Computed values

Crystal	Symmetry	Method	Remark	Result
Na4Al3Si3O12I	P-43n	r2SCAN	signs depend on the cell's orientation	piezoelectric stress constant (e14) 0.29 C m⁻²
triclinic Li3VO4·8H2O	P1, triclinic	r2SCAN+rVV10 and r2SCAN	signs depend on the cell's orientation	piezoelectric stress constant (e31) -0.03 C m⁻²; piezoelectric stress constant (e32) -0.02 C m⁻²; piezoelectric stress constant (e33) -0.07 C m⁻²; piezoelectric stress constant (e34) -0.06 C m⁻²; piezoelectric stress constant (e35) 0.06 C m⁻²; piezoelectric stress constant (e36) 0.01 C m⁻²
V4O5(AsO4)2	P1	r2SCAN and HSE06	signs depend on the cell's orientation	piezoelectric stress constant (e21) 0.18 C m⁻²; piezoelectric stress constant (e22) -0.15 C m⁻²; piezoelectric stress constant (e23) -0.15 C m⁻²; piezoelectric stress constant (e24) 0.12 C m⁻²; piezoelectric stress constant (e25) -0.20 C m⁻²; piezoelectric stress constant (e26) -0.03 C m⁻²
quartz-type GaAsO4	-	r2SCAN	signs depend on the cell's orientation	piezoelectric stress constant (e11) 0.24 C m⁻²; piezoelectric stress constant (e14) 0.16 C m⁻²
monoclinic CaLa3Co2O8	Cm, monoclinic	r2SCAN+U and HSE06	signs depend on the cell's orientation	piezoelectric stress constant (e31) -0.18 C m⁻²; piezoelectric stress constant (e32) -0.15 C m⁻²; piezoelectric stress constant (e33) -0.25 C m⁻²; piezoelectric stress constant (e35) 0.09 C m⁻²
monoclinic C5H11CoNO7S	P2_1, monoclinic	r2SCAN+rVV10 and HSE06	signs depend on the cell's orientation	piezoelectric stress constant (e34) 0.05 C m⁻²; piezoelectric stress constant (e36) -0.04 C m⁻²
Ag3FeF8	P1	PBEsol+U	signs depend on the cell's orientation	piezoelectric stress constant (e31) 0.00 C m⁻²; piezoelectric stress constant (e32) 0.00 C m⁻²; piezoelectric stress constant (e33) 0.08 C m⁻²; piezoelectric stress constant (e34) 0.02 C m⁻²; piezoelectric stress constant (e35) -0.01 C m⁻²; piezoelectric stress constant (e36) -0.01 C m⁻²
rhombohedral Zn3ScGaO6	R3m, rhombohedral	r2SCAN	signs depend on the cell's orientation	piezoelectric stress constant (e15) -0.12 C m⁻²; piezoelectric stress constant (e22) 0.08 C m⁻²; piezoelectric stress constant (e31) -0.11 C m⁻²; piezoelectric stress constant (e33) 0.36 C m⁻²